Simulation summary

The N_{O} defect (site 1 of 2) in NbTaNa2O6 (space group R3) (1 in 18) was studied in DFT (PBEsol) (remark: doubtful: it includes the strain energy of another functional's geometry), where its substitution energy E_sub equals 5.1 eV.
The Zn_{In} defect (next to 1 As and 5 P) in In3P2As (space group I4/mmm) (1 in 15) was studied in r2SCAN meta-GGA, where its lattice parameter a equals 3.922 Å, its c lattice constant equals 16.68 Å, its average distance from the impurity site to the 6 nearest atoms equals 2.716 Å and its relative change in volume per atom equals -0.587 %.
Within PET-MAD-S 1.6 (machine-learned potential), Cl substituting for Se in Re2S3Se (space group Pm) (1 in 4) (remark: doubtful: it includes the strain energy of another functional's geometry) is found to have a substitution energy E_sub of 0.2 eV.
Within DFT (PBEsol), the N_{B} defect in AlFe2B2 MAB phase (25% N) is found to have a N(E) within ~0.4 eV of E_F of 0.625 states/eV per atom, a degree of spin polarisation around E_F of -7.08 %, a net spin magnetization integrated over the cell of 2.668 μ_B and a largest single-site spin moment (m_max) of 1.043 μ_B.
A 2D form of BAs (space group Fmm2) (2 layers) was studied in rVV10 (remark: doubtful: the cell's symmetry or starting geometry may have kept it from a lower structure), where its electron affinity χ equals 4.4 eV.
Within DFT-LDA, Sn substituting for Ga (site 3 of 4) in Ga4PbSi (space group R3m) (6.25% Sn) is found to have a N(E) within ~0.4 eV of E_F of 0.408 states/eV per atom.
SnPb4MgSe5S (space group Pm) was studied in GLLB-SC, where its harmonic mean of the directional hole effective masses equals 0.146 m_e.
Within SevenNet-l3i5 (machine-learned potential), BiGaSr6O2 (space group P4/mmm) is found to have an isotropic shear modulus μ (Hill approximation) of 17.76 GPa, a modulus of elasticity (Hill average) of 44.13 GPa, a C11 of 52.30 GPa, a C12 of 16.53 GPa, a C13 of 16.03 GPa and a C33 of 55.44 GPa.
Within PET-MAD-S 1.6 (machine-learned potential), the neutral V_{Cu} defect in CuZr2Se4 (space group I4_1/amd) (28-atom cell, from the pure elements) is found to have an energy of formation of -0.6 eV.
Within r2SCAN meta-GGA, scheelite-type NaO4I (001) (5.9 Å film) is found to have a surface energy per unit area of 0.2 J/m^2.
Within r2SCAN+rVV10, a 2D form of BiAs2Sb3Se4Te5 (remark: doubtful) is found to have an ionization potential of 4.9 eV.
Measurements on Fe (Im-3m) find a mean surface energy of 2 J/m². The (111) surface of Fe (space group Im-3m) (12.7 Å film) was studied in DFT (PBEsol) (remark: doubtful: it includes the strain energy of another functional's geometry), where its surface energy per unit area equals 3.7 J/m^2.
Ga8Te2Se3S3 (space group P3m1) was studied in PET-OMat-S+D3(BJ) (machine-learned potential), where its isotropic shear modulus μ (Hill approximation) equals 17.76 GPa, its modulus of elasticity (Hill average) equals 44.58 GPa, its C11 equals 85.76 GPa, its C12 equals 23.43 GPa, its C13 equals 11.47 GPa and its C33 equals 36.22 GPa.
A neutral Li interstitial in CsCl-type CsBr (space group Pm-3m) (32-atom cell, Br-rich) was studied in DFT (PBEsol), where its energy of formation equals 2.2 eV.
Within r2SCAN meta-GGA, the Ga_{Si} defect in ScYSi2O7 (space group C2) (1 in 6) is found to have a net spin magnetization integrated over the cell of 1 μ_B and a largest single-site spin moment (m_max) of 0.607 μ_B.
The (010) surface of BeHgZnTe3 (space group Cm) (8.5 Å film) was studied in PW91, where its computed E_gap equals 1.6 eV.